compound  system  functional  remark  mean O-Ru ICOHP (added O bonded to 3 Ru, in an hcp hollow) [eV]  mean O-Ru bond order ICOBI (added O bonded to 3 Ru, in an hcp hollow)
O-covered Ru(0001) at a coverage of 5.3 O atoms/nm², starting from the clean surface  A = 0.76 nm² per surface cell  r²SCAN+rVV10  from a provisional projection  -3.52  0.47